Simulation summary

RPBE on rescaled r²SCAN geometries predicts that (111) cleavage through a layer of substitutional Au on Ir sites in iridium (Fm-3m) (3.91 Au atoms/nm² (1 per 4 primitive surface cells), charge-neutral supercell, cleaved between atomic layers 2.22 Å apart) (remark: not checked against measurements) has a relaxed work of separation W_sep (both surfaces combined) of 3.29 J/m^2.
PBEsol on rescaled r²SCAN geometries gives cleavage on the (211) plane of MgO (Fm-3m) (cut between atomic planes 0.86 Å apart, with Mg and O outermost on both sides) (remark: not checked against measurements; the clean faces are a reconstruction, which may need heat to form) a relaxed cleavage energy (sum over both faces, 1×1 cell) of 5.89 J/m^2.
PBEsol on rescaled r²SCAN geometries gives decohesion between adjacent (311) planes in carbon (Fd-3m) (cut between atomic planes 0.80 Å apart, reconstructed in a cell of 4.36 × 5.03 Å at 107°) (remark: not checked against measurements; may be of another magnetic state) a relaxed work of separation W_sep for the lowest-energy structure found with r2SCAN (both surfaces combined) of 9.42 J/m^2.
r²SCAN+rVV10 on r²SCAN geometries gives cleavage on the (0001) plane of TiSi2 (P6222) (C40 structure, cut between atomic planes 2.19 Å apart, with Ti and Si outermost on both sides) (remark: not checked against measurements) a relaxed cleavage energy (sum over both faces, 1×1 cell) of 4.21 J/m^2, an unrelaxed cleavage energy (total for both faces) of 4.28 J/m^2 and a maximum traction under rigid separation (estimated at the r2SCAN peak-traction opening) of 32.8 GPa.
PBEsol on rescaled r²SCAN geometries predicts that (111) cleavage through a layer of substitutional V on Rh sites in metallic rhodium (Fm-3m) (4.0 V atoms/nm² (1 per 4 primitive surface cells), charge-neutral supercell, cleaved between atomic layers 2.19 Å apart) (remark: not checked against measurements; may be of another magnetic state) has a relaxed work of separation W_sep (both surfaces combined) of 5.18 J/m^2.
r²SCAN+rVV10 on r²SCAN geometries gives decohesion between adjacent (110) planes in cerium(IV) oxide (Fm-3m) (fluorite type, stepped separation surface, surface cell 3.85 × 10.88 Å) (remark: not checked against measurements; may depend on the slab's thickness) a relaxed work of separation W_sep for the lowest-energy structure found with r2SCAN (both surfaces combined) of 2.66 J/m^2.
RPBE on rescaled r²SCAN geometries predicts that (0001) cleavage through a layer of substitutional V on Ru sites in elemental ruthenium (P6_3/mmc) (3.95 V atoms/nm² (1 per 4 primitive surface cells), charge-neutral supercell, cleaved between atomic layers 2.13 Å apart) (remark: not checked against measurements; may be of another magnetic state) has a relaxed work of separation W_sep (both surfaces combined) of 4.92 J/m^2.
RPBE on rescaled r²SCAN geometries predicts that cleavage on the (10-11) plane of Bi (R-3m) (A7 structure, cut between atomic planes 2.01 Å apart) (remark: not checked against measurements; may depend on the slab's thickness) has a relaxed cleavage energy (sum over both faces, 1×1 cell) of 0.651 J/m^2.
PBEsol on rescaled r²SCAN geometries gives decohesion between adjacent (10-11) planes in zirconium boride (P6/mmm) (AlB2 type structure, separation across a 1.45 Å gap, B/B terminations) (remark: not checked against measurements) a relaxed cleavage energy (sum over both faces, 1×1 cell) of 6.36 J/m^2, an unrelaxed cleavage energy (total for both faces) of 6.78 J/m^2 and a maximum traction under rigid separation (estimated at the r2SCAN peak-traction opening) of 50.4 GPa.
PBEsol on rescaled r²SCAN geometries predicts that (100) cleavage through a layer of substitutional P on Cu sites in copper (Fm-3m) (3.92 P atoms/nm² (1 per 4 primitive surface cells), charge-neutral supercell, cleaved between atomic layers 1.79 Å apart) (remark: not checked against measurements) has a relaxed work of separation W_sep (both surfaces combined) of 3.18 J/m^2.
RPBE on rescaled r²SCAN geometries gives decohesion between adjacent (101) planes in titanium monoaluminide (P4/mmm) (L10 phase, interplanar spacing 1.42 Å at the cut, each face terminated by both Ti and Al) (remark: not checked against measurements; may be of another magnetic state) a relaxed cleavage energy (sum over both faces, 1×1 cell) of 3.77 J/m^2, an unrelaxed cleavage energy (total for both faces) of 3.84 J/m^2 and a maximum traction under rigid separation (estimated at the r2SCAN peak-traction opening) of 22.5 GPa.
DFT-r2SCAN predicts that decohesion between adjacent (001) planes in platinum monosilicide (Pnma) (MnP-type (b shortest, c longest axis), cut through a 0.98 Å interlayer gap, Si-terminated faces, reconstructed 5.61 Å by 7.22 Å cell) (remark: not checked against measurements; in r2SCAN the structure is unstable, or nearly so, even before it's strained) has a relaxed work of separation W_sep for the lowest-energy structure found with r2SCAN (both surfaces combined) of 2.78 J/m^2.
r²SCAN on rescaled PBEsol geometries predicts that decohesion between adjacent (10-11) planes in cobalt metal (P6_3/mmc) (cut across the 1.56 Å interlayer gap) (remark: not checked against measurements) has a relaxed cleavage energy (sum over both faces, 1×1 cell) of 5.05 J/m^2, an unrelaxed cleavage energy (total for both faces) of 5.07 J/m^2 and a critical cleavage stress σ_c for rigid separation, estimated at the PBEsol peak-stress opening of 32.3 GPa.
r²SCAN+rVV10 on r²SCAN geometries gives decohesion between adjacent (100) planes in scandium(III) nitride (Fm-3m) (separated between two adjacent mixed Sc–N layers, originally 2.25 Å apart) (remark: not checked against measurements) a relaxed cleavage energy (sum over both faces, 1×1 cell) of 3.16 J/m^2, an unrelaxed cleavage energy (total for both faces) of 3.24 J/m^2 and a maximum traction under rigid separation (estimated at the r2SCAN peak-traction opening) of 23.4 GPa.
r²SCAN+rVV10 on r²SCAN geometries predicts that decohesion between adjacent (111) planes in zinc telluride (F-43m) (stepped cleavage, 8.65 × 8.65 Å surface cell, γ = 60°) (remark: not checked against measurements; may depend on the slab's thickness) has a relaxed work of separation W_sep for the lowest-energy structure found with r2SCAN (both surfaces combined) of 1.083 J/m^2.
RPBE on rescaled r²SCAN geometries predicts that decohesion between adjacent (10-11) planes in titanium (P6_3/mmc) (cut across the 1.86 Å interlayer gap) (remark: not checked against measurements; may be of another magnetic state; in r2SCAN the structure is unstable, or nearly so, even before it's strained) has a relaxed cleavage energy (sum over both faces, 1×1 cell) of 3.54 J/m^2, an unrelaxed cleavage energy (total for both faces) of 3.65 J/m^2 and a maximum traction under rigid separation (estimated at the r2SCAN peak-traction opening) of 16.5 GPa.